First-principles data

Ba2Al2Sb3 (C2/m) / DFT-HSE06 / theoretical band-gap energy 0.00 eV
Rb7H5Cl (Cmcm) / DFT-HSE06 / theoretical band-gap energy 0.00 eV
Ba2LaVO6 (Fm-3m) / DFT-HSE06 / theoretical band-gap energy 2.92 eV
HfZr2Au4Sn4 (I-42m) / DFT-HSE06 / theoretical band-gap energy 0.54 eV
BaY2O2 (I4/mmm) / DFT-HSE06 / theoretical band-gap energy 0.00 eV
Cs2RbCa2Cl7 (I4/mmm) / DFT-HSE06 / theoretical band-gap energy 6.49 eV
Sr3VN3 (P6_3/m) / DFT-HSE06 / theoretical band-gap energy 1.14 eV
La2MgGa2 (P4/mbm) / DFT-r2SCAN / theoretical band-gap energy 0.00 eV
Cs2NbO4H (Cmc2_1) / DFT-HSE06 / theoretical band-gap energy 5.36 eV
Nb3WMo8 (Immm) / DFT-r2SCAN / theoretical band-gap energy 0.00 eV
Na2Sn(OH)6 (R-3) / r²SCAN+rVV10 / theoretical band-gap energy 4.19 eV
MnAl (I41/amd) / DFT-r2SCAN / theoretical band-gap energy 0.00 eV
Tl3Cd2VF9 (P-3m1) / r²SCAN+U / theoretical band-gap energy 0.59 eV
ZnBeTe2 (Cm) / DFT-HSE06 / theoretical band-gap energy 2.75 eV
Na2Tl3RhF9 (P-3m1) / DFT-HSE06 / theoretical band-gap energy 0.78 eV
Cs3AgMn2Cl9 (P-3m1) / DFT-HSE06 / theoretical band-gap energy 0.00 eV